Crystal & Space group & Theory & Remark & Result \\
\hline
Cu2FeGaS4 & I-4 & HSE06 & - & calculated VBM–CBM gap 1.25 eV \\
tetragonal LuBi$_{2}$O$_{4}$Cl & P4/mmm & r²SCAN & - & calculated VBM–CBM gap 1.80 eV \\
monoclinic LiSbO$_{2}$ & C2/c & r2SCAN+rVV10 & - & enthalpy of formation -1.72 eV/atom \\
rhombohedral Pb$_{2}$TmSbO$_{6}$ & R$\bar{3}$ & HSE06 & 4f levels left out & calculated VBM–CBM gap 3.98 eV \\